DFT results

At the PBEsol level, Cu5 Ga4 Mg2 [Fmmm, No. 69] shows a DOS near EF (about ±0.4 eV) of 0.274 states/eV per atom.
According to PBEsol, Al7 Ca3 Mg2 [C2/m, No. 12] has a DOS near EF (about ±0.4 eV) of 0.423 states/eV per atom, a modulus of rigidity (Hill average) of 36.60 GPa, a Hill Young's modulus EH of 89.85 GPa, a VRH Poisson's ratio of 0.228, a vL (polycrystal) of 6.651 km/s and a S-wave velocity of the polycrystalline material of 3.950 km/s.
At the BEEF-vdW level, a neutral vacant fluorine site (site 1 of 3) in Ag1 Cu4 F8 [C2/m, No. 12] (26-atom supercell) (remark: doubtful: the average over energy may be far from the value at the Fermi level itself, and can even change the other way) shows a DOS near EF (about ±0.4 eV) of 0.389 states/eV per atom and an electron spin polarization in an energy window around EF of -72.04 %.
According to SCAN+rVV10, a neutral Te vacancy (site 4 of 4) in TaMo2Se2Te4 [P3m1] (36-atom cell) (remark: doubtful: the cells may differ in a second way, such as a distortion that only some of them made, so their differences needn't come from the stated change) has a DOS near EF (about ±0.4 eV) of 0.412 states/eV per atom.
According to HSE06, carbon substituting for boron in B1 Ge3 V5 [P6₃/mcm, No. 193] (1 of 4 replaced) has a DOS near EF (about ±0.4 eV) of 0.517 states/eV per atom.
At the r2SCAN+SOC level, platinum substituting for gold (site 2 of 3) in Au4 In1 Sn3 Sr2 [C222, No. 21] (1 of 12 replaced) shows a DOS near EF (about ±0.4 eV) of 0.399 states/eV per atom.
According to PBEsol, a neutral vacant cobalt site (next to 1 Al, 2 Co and 9 Cu) in Al1 Co4 Cu7 [Cm, No. 8] (36-atom supercell) has a DOS near EF (about ±0.4 eV) of 0.809 states/eV per atom, an electron spin polarization in an energy window around EF of -51.46 %, a net spin magnetization integrated over the cell of 14.26 μ_B and a highest spin moment of any atom of 1.403 μ_B.
According to PBEsol, lead substituting for gallium (next to 8 Ga and 4 Nb) in Ga6 Nb1 Ti1 [P4/mmm, No. 123] (1 of 24 replaced) has a DOS near EF (about ±0.4 eV) of 0.273 states/eV per atom.
At the r2SCAN+D3(BJ)-ATM level, a neutral vacant tungsten site (6-fold site) in S7 Ta2 Te1 W2 [P1, No. 1] (24-atom supercell) (remark: doubtful: the cell, or its vacuum, may be too small for this result) shows a DOS near EF (about ±0.4 eV) of 0.317 states/eV per atom.
According to PBEsol, Hf4GaC2Se [P-6m2] has a DOS near EF (about ±0.4 eV) of 0.248 states/eV per atom.
According to PBEsol, Ba1 Cu1 O5 Pr2 [P4/mbm, No. 127] has a DOS near EF (about ±0.4 eV) of 1.194 states/eV per atom, an electron spin polarization in an energy window around EF of 91.78 % and a highest spin moment of any atom of 1.587 μ_B.
At the PBEsol level, a neutral antimony-on-copper antisite defect in Cu1 F6 Sb1 [R3̄, No. 148] (32-atom supercell) (remark: doubtful: it relaxed to a cell whose proportions differ from the given one's by over 8%) shows a DOS near EF (about ±0.4 eV) of 0.263 states/eV per atom, a net spin magnetization integrated over the cell of 0.003 μ_B and a highest spin moment of any atom of 0.000 μ_B.